{"formula": "CoCu5", "sg": "C2/m", "xc": "PBEsol+DMFT", "largest lasting moment of a d shell in the paramagnet [μB]": 1.206, "largest instantaneous moment of a d shell [μB]": 1.667, "mass enhancement of the quasiparticles": 3.327}
{"formula": "Mn3GaN (manganese gallium nitride)", "sg": "P4/mmm", "xc": "PBEsol+DMFT", "remark": "not the ground state", "largest lasting moment of a d shell in the paramagnet [μB]": 1.344, "largest instantaneous moment of a d shell [μB]": 2.355, "mass enhancement of the quasiparticles": 3.268}
{"formula": "Ti4C", "sg": "Pm-3m", "xc": "PBEsol+DMFT", "largest lasting moment of a d shell in the paramagnet [μB]": 0.664, "largest instantaneous moment of a d shell [μB]": 1.769, "mass enhancement of the quasiparticles": 1.421}
{"formula": "CoPt8", "sg": "I4/mmm", "case": "at 15 GPa", "xc": "PBEsol+DMFT", "largest lasting moment of a d shell in the paramagnet [μB]": 1.700, "largest instantaneous moment of a d shell [μB]": 1.954}
{"formula": "Ta2TiFe3Co3Si3", "sg": "Imm2", "xc": "PBEsol+DMFT", "largest lasting moment of a d shell in the paramagnet [μB]": 0.651, "largest instantaneous moment of a d shell [μB]": 1.746, "mass enhancement of the quasiparticles": 2.108}
{"formula": "Ba2V2Se2OF2", "sg": "I4/mmm", "case": "[100] axis strained uniaxially by +1.5%", "xc": "PBEsol+DMFT", "remark": "not the ground state", "largest lasting moment of a d shell in the paramagnet [μB]": 2.916, "largest instantaneous moment of a d shell [μB]": 3.018}
{"formula": "SmRh3C", "sg": "Pm-3m", "xc": "PBEsol+DMFT", "largest lasting moment of a d shell in the paramagnet [μB]": 0.000, "largest instantaneous moment of a d shell [μB]": 1.242, "mass enhancement of the quasiparticles": 1.100}
{"formula": "Zr3VP4", "sg": "P3m1", "xc": "PBEsol+DMFT", "largest lasting moment of a d shell in the paramagnet [μB]": 0.791, "largest instantaneous moment of a d shell [μB]": 2.008, "mass enhancement of the quasiparticles": 1.493}
{"formula": "TiSi3C4", "sg": "R3m", "case": "at 8 GPa", "xc": "PBEsol+DMFT", "largest lasting moment of a d shell in the paramagnet [μB]": 0.000, "largest instantaneous moment of a d shell [μB]": 1.472}
{"formula": "Fe2CoGe", "sg": "F-43m", "xc": "PBEsol+DMFT", "largest lasting moment of a d shell in the paramagnet [μB]": 2.491, "largest instantaneous moment of a d shell [μB]": 2.708}
{"formula": "Zr2CoAs4", "sg": "P-4m2", "xc": "PBEsol+DMFT", "largest lasting moment of a d shell in the paramagnet [μB]": 0.183, "largest instantaneous moment of a d shell [μB]": 1.340, "mass enhancement of the quasiparticles": 1.136}
{"formula": "HfCrSi2C4", "sg": "P3m1", "case": "lattice fixed to that of HfMoSi2C4", "xc": "PBEsol+DMFT", "largest lasting moment of a d shell in the paramagnet [μB]": 1.472, "largest instantaneous moment of a d shell [μB]": 2.300}
{"formula": "Co2RhAl", "sg": "P4/mmm", "xc": "PBEsol+DMFT", "largest lasting moment of a d shell in the paramagnet [μB]": 0.976, "largest instantaneous moment of a d shell [μB]": 1.657, "mass enhancement of the quasiparticles": 2.612}
{"formula": "NiTaO4", "sg": "I-4m2", "xc": "PBEsol+DMFT", "largest lasting moment of a d shell in the paramagnet [μB]": 0.653, "largest instantaneous moment of a d shell [μB]": 1.400, "mass enhancement of the quasiparticles": 2.601}
{"formula": "Hf2TaNbC4", "sg": "I4/mmm", "xc": "PBEsol+DMFT", "largest lasting moment of a d shell in the paramagnet [μB]": 0.078, "largest instantaneous moment of a d shell [μB]": 1.650, "mass enhancement of the quasiparticles": 1.024}
{"formula": "Ta4NiAl", "sg": "I422", "xc": "PBEsol+DMFT", "largest lasting moment of a d shell in the paramagnet [μB]": 0.069, "largest instantaneous moment of a d shell [μB]": 1.087, "mass enhancement of the quasiparticles": 1.038}
{"formula": "PdPt3Ag", "sg": "C2/c", "xc": "PBEsol+DMFT", "largest lasting moment of a d shell in the paramagnet [μB]": 0.096, "largest instantaneous moment of a d shell [μB]": 0.766, "mass enhancement of the quasiparticles": 1.037}
{"formula": "CsCuF5", "sg": "Immm", "xc": "PBEsol+DMFT", "largest lasting moment of a d shell in the paramagnet [μB]": 0.161, "largest instantaneous moment of a d shell [μB]": 1.122, "mass enhancement of the quasiparticles": 1.603}
{"formula": "Ti4O", "sg": "Pm-3m", "xc": "PBEsol+DMFT", "largest lasting moment of a d shell in the paramagnet [μB]": 0.207, "largest instantaneous moment of a d shell [μB]": 1.692, "mass enhancement of the quasiparticles": 1.244}
{"formula": "LaFeSb2", "sg": "P4/nmm", "xc": "PBEsol+DMFT", "remark": "not the ground state", "largest lasting moment of a d shell in the paramagnet [μB]": 1.258, "largest instantaneous moment of a d shell [μB]": 2.079, "mass enhancement of the quasiparticles": 1.946}
{"formula": "Mg3TiAg4", "sg": "P4/mmm", "xc": "PBEsol+DMFT", "largest lasting moment of a d shell in the paramagnet [μB]": 0.706, "largest instantaneous moment of a d shell [μB]": 1.876, "mass enhancement of the quasiparticles": 1.383}
{"formula": "Nb3Te", "sg": "Pm-3n", "xc": "PBEsol+DMFT", "largest lasting moment of a d shell in the paramagnet [μB]": 0.041, "largest instantaneous moment of a d shell [μB]": 1.736, "mass enhancement of the quasiparticles": 1.099}
{"formula": "SrSc2TiO6", "sg": "P-3m1", "case": "on the lattice of SrSc2HfO6", "xc": "PBEsol+DMFT", "largest lasting moment of a d shell in the paramagnet [μB]": 0.000, "largest instantaneous moment of a d shell [μB]": 1.141}
{"formula": "WRh2", "sg": "Immm", "case": "on the lattice of WCo2", "xc": "PBEsol+DMFT", "largest lasting moment of a d shell in the paramagnet [μB]": 0.046, "largest instantaneous moment of a d shell [μB]": 1.236, "mass enhancement of the quasiparticles": 1.073}